compound, space group, system, theory, remark, result
Ir, Fm-3m, "free-standing 1.11 nm thick (111) film, 5 atomic layers, with 7.8 N atoms/nm² adsorbed in an ordered layer on the top face, 300 K, current along [10-1], by projection on atomic spheres", r2SCAN, the adsorbed layer is unstable against desorbing as molecules, share of the ballistic conductance (on the adsorbed N) 1.6 %; share of the ballistic conductance (layer 1 from the top) 15.9 %; share of the ballistic conductance (layer 2 from the top) 20.8 %; share of the ballistic conductance (layer 3 from the top) 16.7 %; share of the ballistic conductance (layer 4 from the top) 20.1 %; share of the ballistic conductance (layer 5 from the top) 24.9 %
CoSi2, Fm-3m, "unsupported 1.77-nm-thick nanosheet with (100) faces, made, thickness 13 atomic layers, two Si-terminated surfaces, T = 300 K, I ∥ [011], resolved by atomic-sphere weights", r2SCAN, -, "share of the ballistic conductance (layer 1 from the top, Si) 7.3 %; share of the ballistic conductance (layer 2 from the top, Co) 14.1 %; share of the ballistic conductance (layer 3 from the top, Si) 2.8 %; share of the ballistic conductance (layer 4 from the top, Co) 10.5 %; share of the ballistic conductance (layer 5 from the top, Si) 2.9 %; share of the ballistic conductance (layer 6 from the top, Co) 10.9 %"